Within RPBE+D4, diffusive transport of carbon in the bulk of copper (remark: the same calculation in r2SCAN missed its lab check) is found to have a migration energy of the C interstitial of 1.23 eV.